With SCAN, we obtain for InGa4P5 in R3m (at 1 GPa) a directionally averaged hole effective mass (harmonic mean) of 0.282 m_0.
With PBE, we obtain for Ag$_6$SiMoO$_8$ in #146 (+1.5% biaxial strain in the (10-10) plane) (remark: doubtful) a directionally averaged hole effective mass (harmonic mean) of 4.359 m_0.
With PBEsol, we obtain for MgAl$_2$ZrO$_6$ in #51 (Pmma order with 67% unlike pairs) a directionally averaged hole effective mass (harmonic mean) of 1.176 m_0 and an energy relative to the ordered Imm2 structure of -0.844 meV per atom.
Calculations on Ca3ZrSn2O9 in Cmmm with PBE (remark: doubtful) yield a directionally averaged hole effective mass (harmonic mean) of 1.221 m_0.
With PBEsol+U, we obtain for NaY$_2$FeO$_6$ in #148 a directionally averaged hole effective mass (harmonic mean) of 1.212 m_0 and a largest local spin magnetic moment μ$_{spin}$ of 3.056 Bohr magnetons.
With PBE, we obtain for CuCr$_4$VS$_8$ in #216 (remark: not the ground state; doubtful) a directionally averaged hole effective mass (harmonic mean) of 1.094 m_0.
Calculations on LaSiGeNbO8 in I-4m2 with r2SCAN yield a directionally averaged hole effective mass (harmonic mean) of 1.246 m_0.
Calculations on CdMgSSe in #156 (+1% uniaxial strain along [1-100]) with PBE yield a directionally averaged hole effective mass (harmonic mean) of 0.412 m_0, a strain energy of 0.335 meV per atom and a tension-positive uniaxial stress of 0.474 GPa.
With PBEsol, we obtain for Sr$_2$TeSeO$_6$ in #6 a directionally averaged hole effective mass (harmonic mean) of 0.833 m_0.
With LDA, we obtain for ordered SnS$_{1.5}$Se$_{0.5}$ in #6 (+3% biaxial strain in the (100) plane, other dimensions held) a directionally averaged hole effective mass (harmonic mean) of 0.547 m_0, a strain energy of 19.13 meV per atom and an average in-plane normal stress (+ tensile, − compressive) of 4.260 GPa.
Calculations on tungstic oxide in #63 (+3% shear strain between [001] and [100]) with r2SCAN (remark: doubtful) yield a directionally averaged hole effective mass (harmonic mean) of 1.571 m_0.
With r2SCAN, we obtain for perovskite potassium tantalum oxide (-1.5% uniaxial strain along [111]) (remark: doubtful) a directionally averaged hole effective mass (harmonic mean) of 1.469 m_0.
With vdW-DF, we obtain for ordered In$_{0.5}$Al$_{1.5}$O$_3$ in #8 (remark: doubtful) a directionally averaged hole effective mass (harmonic mean) of 4.687 m_0.
Calculations on Li2TaNbO6 in R-3 (+2.4% uniaxial strain along [1-100]) with r2SCAN (remark: doubtful) yield a directionally averaged hole effective mass (harmonic mean) of 1.944 m_0.
With PBEsol, we obtain for TaNbO$_5$ in #6 (+2% uniaxial strain along [001]) a directionally averaged hole effective mass (harmonic mean) of 2.016 m_0, a strain energy of 1.128 meV per atom and a tension-positive uniaxial stress of 1.720 GPa.
Calculations on BST 50/50 in #6 (-1.5% uniaxial strain along [100]) with PBE (remark: doubtful) yield a directionally averaged hole effective mass (harmonic mean) of 1.290 m_0.